Calculated properties

| crystal | symmetry | system | functional | magnetic moment on the Ir atom [μ_B] | trace of the relaxation volume tensor [Å^3] | closest Ir-B contact [Å] | closest Ir-Zr contact [Å] |
|---|---|---|---|---|---|---|---|
| hexagonal zirconium boride | P6/mmm | one extra Ir atom, in a B site, the original B pushed off it | r2SCAN | 0 | 29.6 | 2.05 | 2.65 |